Calculated properties

Task: estimate the EAM (force field) result for PtCu (P2_13, #198).
Answer: elastic modulus C11 154.4 GPa, elastic modulus C12 230.2 GPa and elastic modulus C44 12.56 GPa

Task: estimate the r2SCAN result for YLuIn2O6 (P-3m1).
Answer: average electron effective mass 0.33 m_e

Task: estimate the r2SCAN result for CrTi2NbN4 (Cm, #8) (spins 120° spiral).
Answer: DOS within ~0.4 eV of E_F 0.385 states/eV per atom, largest local magnetic moment (spin contribution) 2.281 Bohr magnetons and ΔE relative to the FM-initialised state 31.03 meV per Cr atom

Q: What does r2SCAN give for Nb3W4Mo (I4/mmm, #139) (at 5 GPa)?
A: The DOS within ~0.4 eV of E_F is 0.498 states/eV per atom.

Q: What does MS2 give for W5Mo7 (P2/m, #10) (remark: doubtful)?
A: The DOS within ~0.4 eV of E_F is 0.526 states/eV per atom.

Q: What does rev-vdW-DF2 give for Pd2Cu2Sn (C2/m) (+3% biaxial strain in the (001) plane)?
A: The DOS within ~0.2 eV of E_F is 0.399 states/eV per atom.

Q: What does r²SCAN+D3(BJ) give for C2H18ZnN2O12S2 (P-1, #2) (at 1 GPa)?
A: The average electron effective mass is 0.79 m_e.

Q: What does PBEsol+DMFT give for HfNi6Sb (P4/mmm, #123)?
A: The maximum PM-phase persistent d-shell moment is 0.065 Bohr magnetons, the largest equal-time local magnetic moment of any d shell is 1.019 Bohr magnetons and the ratio of the quasiparticle effective mass to the band mass is 1.344.

Task: estimate the PBEsol result for CsVCl3 (P63/mmc).
Answer: largest local magnetic moment (spin contribution) 1.897 Bohr magnetons
When it is measured, the ordered moment is 1.97 μB (CsNiCl3 type, for V).

Q: What does PBEsol give for SiTe2 (I4/mcm, #140) (at 3 GPa)?
A: The volume is 23.6 Å^3/atom.

Q: What does r2SCAN give for Pt2CuAl (P4/mmm, #123)?
A: The a-axis lattice constant is 3.969 angstrom, the c is 3.491 angstrom, the theoretical density is 14.51 g/cm3, the mean nearest-neighbor separation is 2.643 angstrom and the shortest distance between platinum and a neighbouring atom is 2.643 angstrom.

Task: estimate the HSE12s result for Sn3Cd3SSe5 (P3m1, #156) (on the lattice of Pb3Cd3SSe5).
Answer: theoretical bandgap energy 1.04 eV

Task: estimate the PBEsol result for NaMgAsI6 (P312, #149).
Answer: volume 35.9 Å^3/atom

Q: What does HSE06 give for Mn7Ru (Im-3m, #229)?
A: The theoretical bandgap energy is 0.00 eV.

Q: What does HSE06+D3 give for C19H14F6N2 (P-1) (at 1.5 GPa)?
A: The theoretical E_g^dir is 2.595 eV.

Task: estimate the HSE06 result for ordered Sr0.5Ca0.5Te2 (P4/nbm, #125) (+1.6% uniaxial strain along [110]).
Answer: theoretical E_g^dir 1.737 eV, E_strained − E_unstrained 2.337 meV/atom and longitudinal stress in uniaxial tension (+) or compression (−) 1.431 GPa